Simulation summary

[PBE+U] FeBa2B2O6 (P21/c): volume = 14.6 Å³ per atom
[MACE-MPA-0 (machine-learned potential)] Ta2LuScO8 (P2): shear modulus (Hill average) = 64.02 GPa, Young's modulus (Hill average) = 169.3 GPa, Poisson's ratio (Hill average) = 0.322, longitudinal speed of sound in a polycrystal = 5.534 km/s, transverse speed of sound in a polycrystal = 2.834 km/s, elastic Debye temperature = 409.2 K
[SCAN] SnNiLa2O6 (P4/mmm) (remark: doubtful): largest spin moment on one atom = 1.676 μB
[optB86b-vdW] RuCo3Ge2Si2 (Cm): calculated band gap = 0.00 eV
[SCAN] RhCuAl4 (Cmmm), at 15 GPa: calculated band gap = 0.00 eV
[LDA] NbHfCaRbO6 (F-43m), at the lattice parameters of KCaHfNbO6: electron effective mass = 0.46 electron masses
[SevenNet-l3i5 (machine-learned potential)] PtSr2TeO6 (I4/m), (100) in-plane biaxial strain of -0.75%: volume = 13.8 Å³ per atom
[PBEsol] B1 SnC: density of states within about 0.2 eV of the Fermi level = 0.422 states/eV per atom, mean Fermi velocity = 6.656 10⁵ m/s